* the gas-phase reaction HfCp2Cl2 + SiF(OH)(OSiH3)2 → Hf(OSiF(OSiH3)2)Cp2Cl + HCl, second reactant: a molecular model of a silanol beside a fluoride; surface modeled: silica: r²SCAN-D4//ωB97X-D3(BJ) (remark: not checked against measurements; the saddle lies below the separated products) activation enthalpy at 298 K relative to the separated reactants on the singlet surface -6.1 kJ/mol
* gas-phase abstraction Ru(EtCp)(dmpd) + OH → Ru(CH3C(CH2)CHC(CH2)CH2)(EtCp) + H2O, dmpd: 2,4-dimethylpentadienyl: r²SCAN-D4//ωB97X-D3(BJ) (remark: the same calculation in ωB97M-V missed its lab check on activation energies; part of the path wasn't followed, so the barrier may be higher) enthalpy barrier at 298 K with respect to the free reactants on the doublet potential energy surface -41.6 kJ/mol
* gas-phase reaction AlH2(NHMe) → AlH + MeNH2: ωB97M(2)//PBE0-D3(BJ) (remark: not checked against measurements; the program warned about an electronic state) one-step activation enthalpy at 298 K 289.8 kJ/mol
* gas-phase reaction AuMe3(PMe3) + HF → AuMe2F(PMe3) + CH4: PBE0-D3(BJ) (remark: not checked against measurements; the barrier from the reactants' complex may be much higher) single-step enthalpy of the transition state relative to separated reactants at 298 K 57.4 kJ/mol, ΔS‡ (298 K, 1 bar), one step, relative to separated reactants -140 J/(mol K)
* gas-phase reaction HF + Si(NH2)3 → H + SiF(NH2)3, second reactant: a molecular model of a K centre, which is a threefold Si with an unpaired electron; surface modeled: silicon nitride: r²SCAN-D4//ωB97X-D3(BJ) (remark: not checked against measurements) enthalpy barrier at 298 K with respect to the free reactants on the doublet potential energy surface 14.9 kJ/mol
* gas-phase reaction Nb(NtBu)(NEt2)3 + H2 → Nb(NtBu)H(NEt2)2 + HNEt2: ωB97M-V//PBE0-D3(BJ) (remark: not checked against measurements) single-step enthalpy of the transition state relative to separated reactants at 298 K 114.1 kJ/mol, single-step Gibbs energy of the transition state relative to separated reactants at 298 K and 1 bar 154 kJ/mol, single-step Gibbs energy of the transition state relative to separated reactants at 500 K and 1 bar 181 kJ/mol, single-step Gibbs energy of the transition state relative to separated reactants at 700 K and 1 bar 208 kJ/mol
* gas-phase reaction Ru(C2H5)Cp(CO)2 + SiH(NH2)3 → RuHCp(CO)2 + Si(NH2)3(CH2CH3), second reactant: a molecular model of a hydride on nitride; surface modeled: silicon nitride: PBE0-D3(BJ)//ωB97X-D3(BJ) (remark: not checked against measurements; part of the path wasn't followed, so the barrier may be higher) activation enthalpy at 298 K relative to the separated reactants on the singlet surface 162.0 kJ/mol
* gas-phase silylation reaction Al(CH$_{3}$)$_{2}$Cl + SiH$_{2}$Cl$_{2}$ → Al(SiHCl$_{2}$)(CH$_{3}$)Cl + CH$_{4}$: PW6B95-D3(BJ)//ωB97X-D3(BJ) (remark: not checked against measurements) activation enthalpy at 298 K relative to the separated reactants on the singlet surface 132.4 kJ/mol
* gas-phase reaction Si(iBu)(OMe)3 → SiH(OMe)3 + Me2C=CH2: CCSD(T)//PBE0-D3(BJ) (remark: not checked against measurements) one-step activation enthalpy at 298 K 308.3 kJ/mol
* gas-phase reaction GaMe2(OiPr) + NH3 → GaMe(NH2)(OiPr) + CH4: CCSD(T)//PBE0-D3(BJ) (remark: not checked against measurements; the barrier from the reactants' complex may be much higher) single-step enthalpy of the transition state relative to separated reactants at 298 K 91.0 kJ/mol
* the gas-phase reaction Zr(iBu)4 → ZrH(iBu)3 + Me2C=CH2: ωB97M(2)//PBE0-D3(BJ) (remark: not checked against measurements; the saddle lies below the separated products) one-step activation enthalpy at 298 K 95.8 kJ/mol
* gas-phase reaction BiEt3 + NH3 → BiEt2(NH2) + C2H6: CCSD(T)//PBE0-D3(BJ) (remark: not checked against measurements; the barrier from the reactants' complex may be much higher) single-step enthalpy of the transition state relative to separated reactants at 298 K 189.9 kJ/mol
* ZrF$_{4}$ + HCl → ZrClF$_{3}$ + HF (gas-phase protonolysis): CCSD(T)//ωB97X-D3(BJ) (remark: the same calculation in ωB97M-V missed its lab check on activation energies; the saddle lies below the separated products; its basis overbinds saddles with such heavy atoms, so the barrier is probably too low) activation enthalpy at 298 K relative to the separated reactants on the singlet surface 12.9 kJ/mol
* gas-phase abstraction Mo(N(CH3)2)4 + OH → Mo(CH3NCH2)(N(CH3)2)3 + H2O: PBE0-D3(BJ)//ωB97X-D3(BJ) (remark: the same calculation in ωB97M-V missed its lab check on activation energies; spin-contaminated; part of the path wasn't followed, so the barrier may be higher) enthalpy barrier at 298 K with respect to the free reactants on the doublet potential energy surface -158.1 kJ/mol
* gas-phase reaction RuO4 + Si(OOH)(OSiH3)3 → RuO3(OOSi(OSiH3)3)(OH), second reactant: a molecular model of a hydroperoxide; surface modeled: silica: ωB97M-V//ωB97X-D3(BJ) (remark: not checked against measurements) activation enthalpy at 298 K relative to the separated reactants on the singlet surface 99.9 kJ/mol
* gas-phase reaction SiBr4 + NH3 → SiBr3(NH2) + HBr: PBE0-D3(BJ) (remark: not checked against measurements; the barrier from the reactants' complex may be much higher) single-step enthalpy of the transition state relative to separated reactants at 298 K 49.5 kJ/mol, ΔS‡ (298 K, 1 bar), one step, relative to separated reactants -141 J/(mol K)